We ran MACE-MPA-0 (machine-learned potential) on Ga2AlN2Sb (Cm) and found that its average volume per atom is 18.0 Å³ per atom.